Simulation summary

activated complex in the gas-phase reaction between H2O and SiCl(OSiH3)3 yielding HCl and Si(OH)(OSiH3)3, singlet path; second reactant: a molecular model of a chloride; surface modeled: silica by ωB97X-D3(BJ) -> H-O distance (breaking bond) 1.00 Å, MBO(H–O) for the breaking bond 0.82, Si-Cl distance (breaking bond) 2.49 Å, MBO(Si–Cl) for the breaking bond 0.56, forming H–Cl bond length 2.03 Å, MBO(H···Cl) for the bond being formed 0.17
gaseous diiodosilane (SiH2I2), Si atom (bonded to 2 H and 2 I), free molecule by PBEsol ΔSCF on r²SCAN+rVV10 geometries -> Si 2p3/2 core-electron binding energy (CEBE) relative to vacuum after calibration to a single measured line 107.97 eV, E_B(Si 2p3/2) − E_B(Si 2p3/2 of Si bonded to 4 H in gas-phase SiH4) 0.87 eV
two-atom system of uncharged Zn and Te in free space, best candidate found for the electronic ground state by scalar-relativistic r²SCAN -> highest occupied orbital eigenvalue ε_H at 2.2 Å -5.46 eV, highest occupied orbital eigenvalue ε_H at 2.4 Å -5.30 eV
lanthanum-doped wurtzite ZnO (12.5% of the cation sites) with 6.25% compensating cation vacancies, zero external stress, random alloy modelled by one Zn39La6O48 SQS by HSE06 hybrid DFT (remark: this method missed its lab check) -> computed band gap E_g (counting any defect levels) 2.8 eV
amorphous Al2O3 with 7.2 OH per nm², reaction MoCl5 → MoCl4* + Cl* at a full inhibitor layer of 1-octanethiol (bound by OctSH + OH* → C8H17S* + H2O; 4.5 per nm²), 1.11 nm² cell, gas at 10 Pa by transition-state theory on optB88-vdW//r²SCAN+rVV10 (remark: not checked against measurements; from a constrained structure, not a true saddle; one patch of a glass that a learned potential made; the slab has a lower form; with estimated vibrations) -> lg(k/s⁻¹) for the reaction starting from the adsorbed state, 400 °C -12.5
gaseous NiCl2(OMe2)⁺, doublet, cation of: dichloro(dimethyl ether)nickel by ωB97X-D3(BJ) (remark: a ground state's spin is unsure) -> Ni partial atomic charge (Hirshfeld) 0.51 e, per-atom Cl Hirshfeld charge 0.04 e, Hirshfeld charge on the dimethyl ether ligand 0.42 e, Hirshfeld spin population ρ_spin(Ni) 1.61, least positive Hirshfeld spin population of any chlorine atom -0.38, highest Cl Hirshfeld spin population -0.31
CH3CH2CH3 adsorbed on Si-terminated tetragonal WSi2(112) by detailed balance with unit sticking on optB88-vdW//rev-vdW-DF2 (remark: the same calculation in rev-vdW-DF2 missed its lab check on binding energies) -> log10(k_des/s⁻¹) at 200 °C 11.2, log10(k_des/s⁻¹) at 300 °C 11.8, log10(k_des/s⁻¹) at 400 °C 12.1
Al(hfac)(CH3)2 adsorbed on Al-terminated θ-CuAl2(001), hfac: hexafluoroacetylacetonate by rev-vdW-DF2 -> ΔZPE of adsorption -0.03 eV, q_Bader(ads) -1.85 e, adsorbate-induced work function change, one adsorbate per 1.83 nm² 0.34 eV, highest harmonic vibrational frequency of the adsorbate 3086 cm-1
AlN (wurtzite), B content 8.33% of cation sites, film orientation (0001), biaxial strain +2%, one Al44B4N48 SQS, switching path: uniform, via layered hexagonal by r²SCAN+rVV10 (remark: not checked against measurements) -> energy barrier for polarization reversal 286.0 meV per formula unit, energy of the switched state relative to the initial state, with the dopant sites unchanged 0.0 meV per formula unit
amorphous Ga2O3, O atom (bonded to 3 Ga at 1.84 to 1.90 Å), quenched structure 4, no defects by r2SCAN meta-GGA (remark: such values missed their lab check; a learned potential made the glass) -> C_Q (e²qQ/h) of ¹⁷O 6.15 MHz, quadrupolar asymmetry parameter η_Q 0.18
the aqueous equilibrium [Pb(NH3)2(H2O)2]²⁺ + NH3 ⇌ [Pb(NH3)3(H2O)2]²⁺ by ωB97M-V/SMD//B3LYP-D4 with 12 explicit outer waters plus a DLPNO-CCSD(T) correction found without them (remark: the same calculation in ωB97M-V/SMD missed its lab check; the method's mean absolute error on like measurements is 2.3 log units) -> log stability constant (log₁₀ K) at 25 °C 2.1
gaseous PtHF5 by ωB97M-V//ωB97X-D3(BJ) (remark: the singlet is spin-contaminated, so the true gap may be twice this; a species has a lower, rearranged form; strong spin-orbit coupling is left out) -> ΔE_ST (singlet minus triplet) 7.3 kJ mol⁻¹
C in Fd-3m, #227, Cu_C, spin-polarized, total moment 3 μB at charge state 0 and 2 μB at charge state -1 by DD-r²SCAN -> ΔQ (0/-1) 0.87 amu^½ Å, largest atom displacement on changing charge state, 0/-1 0.09 Å
the gas-phase ion-pair formation e⁻ + MoF2(OH) → MoF2⁺ + OH⁻ + e⁻ by r²SCAN-D4//ωB97X-D3(BJ) (remark: not checked against measurements) -> thermochemical onset at 0 K 11.67 eV
wurtzite AlN with Zn on 25% of the cation sites and Mo on 8.33% of the cation sites, stress-free, one quasi-random Al32Zn12Mo4N48 cell by r²SCAN+rVV10 -> effective number of nearest neighbors of N 3.7, average bond length of N 1.908 Å
added chlorine atom in amorphous Ti42Si8N50, single cell, lowest-energy site, Ti neighbors at 2.44, 2.55, 2.62 and 2.75 Å, no ZPE by PBEsol on rescaled r²SCAN geometries (remark: not checked against measurements; a site's energy may be too low, if the glass itself settled; a most stable site has a host atom moved to another place, and a lower one may have been missed; a learned potential made the glass) -> absorption energy per atom at the most stable site relative to Cl2 gas -2.32 eV